First-principles data

Q: What does TASK give for the H-decorated V_O near the interface of SiO2 on Si0.5Ge0.5(001) strained to match Si (0.3 Å into the Si0.5Ge0.5 from interface 1) (remark: one site in one model; shallow levels aren't counted)?
A: The stable charge with the Fermi level at the VBM of Si0.5Ge0.5 is 1 e and the stable charge with the Fermi level at the CBM of Si0.5Ge0.5 is -1 e.